First-principles data

| crystal | space group | system | method | remark | result |
|---|---|---|---|---|---|
| GeSiN2O | Cm, monoclinic | under biaxial strain of -2.25% in the (001) plane | DFT-PBE | - | average volume per atom 13 Å3/atom |
| BiSb3S2Te4 | R3m | +2.4% biaxial strain in the (001) plane, other dimensions held | PET-OMat-S+D3(BJ) (machine-learned potential) | - | strain energy E_s 10.25 meV/atom; avg. in-plane stress (+ = tension) 2.231 GPa |
| GeSi5 | P3m1, trigonal | - | DFT (r2SCAN) | - | average volume per atom 20 Å3/atom |
| ordered Hf0.25Ti0.75O2 | Immm, orthorhombic | under biaxial strain of +1.5% in the (001) plane | AM05 | - | direction-averaged hole mass m_h (harmonic mean) 2.242 m₀; strain energy E_s 8.902 meV/atom; avg. in-plane stress (+ = tension) 8.611 GPa |
| InGaAlP3 | P3m1 | - | GFN1-xTB (tight binding) | - | average volume per atom 23 Å3/atom |
| Fe4Co3Ni | Pmm2, orthorhombic | under biaxial strain of +1% in the (010) plane | DFT-PBEsol | doubtful | strain energy E_s 2.735 meV/atom |
| CsAuAgCl3 | Ama2, orthorhombic | under biaxial strain of +2.4% in the (001) plane | DFT-PBE | - | lattice constant a 6.373 Å; b 14.70 Å; lattice parameter c 9.344 Å; theoretical density 4.128 g/cm3; average nearest-neighbor distance 2.671 Å; shortest Au–neighbor distance in the first coordination shell 2.329 Å |
| L10 TiAl | - | - | DFT-PBE | - | average volume per atom 16 Å3/atom |